Computed values

[r2SCAN meta-GGA] amorphous In-Zn oxide (In:Zn = 2:1), O atom (bonded to 3 In; 3.76 Å from the defect) at an O vacancy holding one H (charge +1; as H on metal; the missing O was bonded to 3 In; nearest metals In at 2.0 Å, In at 2.3 Å, In at 2.4 Å, In at 3.1 Å and In at 3.2 Å) (remark: such values missed their lab check; a learned potential made the glass; the structure isn't a minimum in HSE06): C_Q (e²qQ/h) of ¹⁷O = 5.80 MHz, asymmetry parameter η of the electric field gradient tensor = 0.35
[LAK on r2SCAN geometries] amorphous oxide with a metal composition of In:Ga:Zn = 5:1:6, O atom (bonded to 4 In; to 3 In and 1 Zn without the defect; 3.39 Å from the defect) at an O vacancy with one H 2.5 Å away (charge -1; as H on metal; the missing O was bonded to 2 In and 2 Zn; the metals nearest to the vacant site are In at 1.6 Å, In at 1.9 Å, In at 2.5 Å, Zn at 2.5 Å and Zn at 2.8 Å) (remark: such values missed their lab check; a learned potential made the glass; it may ionize in a larger cell; metals trap two of the electrons, and in HSE06 such forms are almost never as stable as charge +1; includes a lasting rearrangement of the glass): C_Q (e²qQ/h) of ¹⁷O = -2.38 MHz
[HSE06 on r2SCAN geometries] amorphous In-Ga oxide (In:Ga = 1:1), O atom (bonded to 2 In and 1 Ga at 1.83 to 2.17 Å), defect-free, quenched sample 7 (remark: such values missed their lab check; a learned potential made the glass; the sign means little, as η is near 1): C_Q (e²qQ/h) of ¹⁷O = 4.71 MHz
[r2SCAN meta-GGA] amorphous oxide with a metal composition of In:Ga:Zn = 1:1:2, O atom (bonded to 2 Ga and 1 Zn; 2.84 Å from the defect) at interstitial H (charge +1; as a hydroxyl; nearest metals Ga at 2.5 Å, Zn at 2.6 Å, Ga at 2.7 Å, In at 2.7 Å and In at 2.8 Å) (remark: such values missed their lab check; a learned potential made the glass; includes a lasting rearrangement of the glass): C_Q (e²qQ/h) of ¹⁷O = 5.09 MHz, asymmetry parameter η of the electric field gradient tensor = 0.78
[HSE06 on r2SCAN geometries] amorphous In-Ga-Zn oxide (In:Ga:Zn = 2:1:2), O atom (bonded to 1 In, 1 Ga and 1 Zn; 3.33 Å from the defect) at interstitial H (charge -1; as H on metal; nearest metals Zn at 1.6 Å, Ga at 1.8 Å, In at 2.8 Å, In at 3.1 Å and In at 3.3 Å) (remark: such values missed their lab check; a learned potential made the glass; usually not the lowest form at this charge): C_Q (e²qQ/h) of ¹⁷O = 5.75 MHz
[r2SCAN meta-GGA] amorphous In-Ga-Zn oxide (In:Ga:Zn = 3:2:1), O atom (bonded to 1 In and 2 Ga; to 2 In and 2 Ga without the defect; 2.42 Å from the defect) at an O vacancy holding two H (charge 0; as two H on metals; the missing O was bonded to 3 In and 1 Ga; nearest metals In at 2.1 Å, Ga at 2.2 Å, In at 2.4 Å, In at 2.4 Å and Ga at 3.7 Å) (remark: such values missed their lab check; a learned potential made the glass; the sign means little, as η is near 1): C_Q (e²qQ/h) of ¹⁷O = -3.39 MHz, asymmetry parameter η of the electric field gradient tensor = 0.98
[HSE06 on r2SCAN geometries] amorphous oxide with a metal composition of In:Ga:Zn = 1:2:1, O atom (bonded to 1 In, 1 Ga and 1 Zn; to 1 In, 1 Ga and 2 Zn without the defect; 2.11 Å from the defect) at an O vacancy (charge +2; the missing O was bonded to 2 In, 1 Ga and 1 Zn; nearest metals Ga at 2.1 Å, In at 2.3 Å, Zn at 2.6 Å, In at 3.1 Å and Zn at 3.3 Å) (remark: such values missed their lab check; a learned potential made the glass): C_Q (e²qQ/h) of ¹⁷O = 4.37 MHz
[HSE06 on r2SCAN geometries] a-Ga-Zn-O (cation ratio Ga:Zn = 1:2), O atom (neighbours Zn at 1.95 Å (which has 3 O), Zn at 1.96 Å (4 O), Zn at 1.98 Å (5 O), Zn at 1.99 Å (4 O); 2.65 Å from the defect) at an O vacancy (charge 0; the missing O was bonded to 1 Ga and 3 Zn; nearest metals Zn at 1.4 Å, Ga at 1.7 Å, Zn at 1.9 Å, Zn at 2.4 Å and Zn at 3.4 Å) (remark: such values missed their lab check; a learned potential made the glass): C_Q (e²qQ/h) of ¹⁷O = -2.56 MHz, asymmetry parameter η of the electric field gradient tensor = 0.35
[HSE06 on r2SCAN geometries] amorphous oxide with a metal composition of In:Ga:Zn = 5:1:3, O atom (bonded to 2 In and 2 Zn; 3.94 Å from the defect) at an O vacancy holding two H (charge +2; as one H on metal and a hydroxyl; the missing O was bonded to 2 In, 1 Ga and 1 Zn; nearest metals In at 2.2 Å, Zn at 2.2 Å, In at 2.3 Å, Ga at 2.3 Å and In at 3.4 Å) (remark: such values missed their lab check; a learned potential made the glass): C_Q (e²qQ/h) of ¹⁷O = -2.22 MHz
[r2SCAN meta-GGA] amorphous oxide with a metal composition of In:Ga:Zn = 3:1:2, O atom (bonded to 2 In and 1 Zn; to 3 In and 1 Zn without the defect; 2.45 Å from the defect) at an O vacancy (charge +2; the missing O was bonded to 3 In; nearest metals In at 2.5 Å, In at 2.6 Å, In at 3.0 Å, Zn at 3.2 Å and Zn at 3.4 Å) (remark: such values missed their lab check; a learned potential made the glass): C_Q (e²qQ/h) of ¹⁷O = 5.50 MHz, asymmetry parameter η of the electric field gradient tensor = 0.31
[r2SCAN meta-GGA] a-In-Ga-O (cation ratio In:Ga = 2:1), O atom (bonded to 2 In and 2 Ga at 1.90 to 2.28 Å), pristine, quenched model 8 (remark: such values missed their lab check; a learned potential made the glass): C_Q (e²qQ/h) of ¹⁷O = -3.61 MHz, asymmetry parameter η of the electric field gradient tensor = 0.07
[HSE06 on r2SCAN geometries] a-In-Ga-O (cation ratio In:Ga = 1:5), O atom (bonded to 3 Ga; 2.98 Å from the defect) at an O vacancy holding one H (charge +1; as H on metal; the missing O was bonded to 3 Ga; nearest metals Ga at 1.8 Å, Ga at 2.0 Å, Ga at 2.1 Å, Ga at 3.1 Å and Ga at 3.6 Å) (remark: such values missed their lab check; a learned potential made the glass): C_Q (e²qQ/h) of ¹⁷O = 5.59 MHz
[LAK on r2SCAN geometries] amorphous In-Ga-Zn oxide (In:Ga:Zn = 2:1:3), O atom (bonded to 2 In and 1 Zn; 3.24 Å from the defect) at an O vacancy holding one H (charge -1; as H on metal; the missing O was bonded to 3 In; nearest metals In at 2.1 Å, In at 2.6 Å, In at 2.6 Å, Ga at 2.6 Å and Ga at 3.1 Å) (remark: such values missed their lab check; a learned potential made the glass; the structure isn't a minimum in HSE06; it may ionize in a larger cell; metals trap two of the electrons, and in HSE06 such forms are almost never as stable as charge +1): C_Q (e²qQ/h) of ¹⁷O = 3.99 MHz
[LAK on r2SCAN geometries] a-In-Zn-O (cation ratio In:Zn = 1:2), O atom (bonded to 4 In; 2.63 Å from the defect) at an O vacancy (charge 0; the missing O was bonded to 2 In and 2 Zn; nearest metals Zn at 1.7 Å, In at 2.1 Å, In at 2.1 Å, Zn at 2.7 Å and Zn at 3.3 Å) (remark: such values missed their lab check; a learned potential made the glass; it may ionize in a larger cell): C_Q (e²qQ/h) of ¹⁷O = 1.95 MHz
[HSE06 on r2SCAN geometries] amorphous In-Ga-Zn oxide (In:Ga:Zn = 1:3:6), O atom (bonded to 1 Ga and 3 Zn; 3.46 Å from the defect) at an O vacancy holding one H (charge +1; as H on metal; the missing O was bonded to 2 Ga and 2 Zn; nearest metals Zn at 1.8 Å, Ga at 1.9 Å, Ga at 2.4 Å, Zn at 2.4 Å and Ga at 3.5 Å) (remark: such values missed their lab check; a learned potential made the glass): C_Q (e²qQ/h) of ¹⁷O = 3.16 MHz
[r2SCAN meta-GGA] a-Ga-Zn-O (cation ratio Ga:Zn = 2:1), O atom (bonded to 2 Ga and 1 Zn at 1.84 to 2.05 Å), pristine, quenched model 5 (remark: such values missed their lab check; a learned potential made the glass): C_Q (e²qQ/h) of ¹⁷O = -5.16 MHz, asymmetry parameter η of the electric field gradient tensor = 0.76
[LAK on r2SCAN geometries] amorphous In-Ga-Zn oxide (In:Ga:Zn = 2:1:1), O atom (bonded to 4 In; to 3 In without the defect; 3.00 Å from the defect) at an O vacancy holding one H (charge +1; as H on metal; the missing O was bonded to 3 In; nearest metals In at 1.9 Å, In at 2.1 Å, In at 2.3 Å, In at 3.1 Å and Ga at 3.3 Å) (remark: such values missed their lab check; a learned potential made the glass): C_Q (e²qQ/h) of ¹⁷O = 3.53 MHz
[LAK on r2SCAN geometries] a-Ga-Zn-O (cation ratio Ga:Zn = 5:1), O atom (bonded to 2 Ga and 1 Zn; 2.99 Å from the defect) at an O vacancy holding one H (charge -1; as H on metal; the missing O was bonded to 3 Ga; nearest metals Ga at 1.9 Å, Ga at 2.0 Å, Ga at 2.5 Å, Ga at 2.9 Å and Zn at 3.0 Å) (remark: such values missed their lab check; a learned potential made the glass; metals trap two of the electrons; includes a lasting rearrangement of the glass; the sign means little, as η is near 1): C_Q (e²qQ/h) of ¹⁷O = -4.41 MHz
[r2SCAN meta-GGA] amorphous oxide with a metal composition of In:Ga:Zn = 1:3:2, O atom (bonded to 2 Ga and 2 Zn; 3.50 Å from the defect) at interstitial H (charge +1; as a hydroxyl; nearest metals Zn at 2.2 Å, Zn at 2.4 Å, In at 2.6 Å, Zn at 2.6 Å and Ga at 2.9 Å) (remark: such values missed their lab check; a learned potential made the glass): C_Q (e²qQ/h) of ¹⁷O = -2.10 MHz, asymmetry parameter η of the electric field gradient tensor = 0.62
[HSE06 on r2SCAN geometries] a-In-Zn-O (cation ratio In:Zn = 1:5), O atom (bonded to 1 In and 3 Zn at 1.98 to 2.15 Å), pristine, quenched model 3 (remark: such values missed their lab check; a learned potential made the glass): C_Q (e²qQ/h) of ¹⁷O = 2.50 MHz
[HSE06 on r2SCAN geometries] amorphous oxide with a metal composition of In:Ga:Zn = 10:1:1, O atom (bonded to 3 In and 1 Zn; 3.49 Å from the defect) at an O vacancy holding two H (charge +2; as one H on metal and a hydroxyl; the missing O was bonded to 3 In and 1 Ga; nearest metals Ga at 1.8 Å, In at 2.2 Å, In at 2.5 Å, In at 2.8 Å and In at 3.6 Å) (remark: such values missed their lab check; a learned potential made the glass; includes a lasting rearrangement of the glass): C_Q (e²qQ/h) of ¹⁷O = 3.48 MHz
[r2SCAN meta-GGA] amorphous In-Ga-Zn oxide (In:Ga:Zn = 1:4:1), O atom (bonded to 2 In and 1 Ga; to 1 In, 1 Ga and 1 Zn without the defect; 1.93 Å from the defect) at an O vacancy (charge +2; the missing O was bonded to 1 In and 2 Ga; nearest metals In at 1.8 Å, Ga at 2.2 Å, Ga at 2.5 Å, In at 3.2 Å and Ga at 3.5 Å) (remark: such values missed their lab check; a learned potential made the glass; includes a lasting rearrangement of the glass): C_Q (e²qQ/h) of ¹⁷O = 6.95 MHz, asymmetry parameter η of the electric field gradient tensor = 0.17
[r2SCAN meta-GGA] amorphous form of In2O3, O atom (bonded to 3 In at 2.06 to 2.09 Å), pristine, quenched model 6 (remark: such values missed their lab check; a learned potential made the glass): C_Q (e²qQ/h) of ¹⁷O = 5.62 MHz, asymmetry parameter η of the electric field gradient tensor = 0.38
[r2SCAN meta-GGA] amorphous In-Ga-Zn oxide (In:Ga:Zn = 1:1:4), O atom (bonded to 1 Ga and 3 Zn at 1.85 to 2.08 Å), defect-free, quenched sample 6 (remark: such values missed their lab check; a learned potential made the glass): C_Q (e²qQ/h) of ¹⁷O = 2.90 MHz, asymmetry parameter η of the electric field gradient tensor = 0.35